a shorted capacitor of tetragonal (P4mm) PbZr0.5Ti0.5O3 (001) between VN(001) electrodes, 17 cation planes thick, ending in (Zr,Ti)O2, ordered alloy, rock-salt VN strained to fit the film, abrupt single-domain model; r²SCAN+rVV10 (remark: the same calculation in HSE06 missed its lab check; sensitive to spin; carriers spilled into the film in r2SCAN+rVV10, so barriers and fields reflect a pinned band edge, not the interface); conduction-band offset from the electrode Fermi level (P away from the interface) 0.53 eV; n-type SBH (polarization into the interface) -0.31 eV; hole SBH at the interface on the tail side of the polarization vector 2.28 eV; Φp (P pointing toward the interface) 3.13 eV
β-Si3N4(0001) with 6.0 NH2 and 6.0 NH per nm², band of the Si-N stretch of NH2 bonded to Si (3 modes per cell) at the reacting site before the step N-H* + Mo(NtBu)2(NMe2)2 → N-Mo(NtBu)2(NMe2)* + HNMe2, 1.5 nm² cell; r²SCAN+rVV10 (remark: not checked against measurements); IIR per cell (E ⊥ surface) 71 km/mol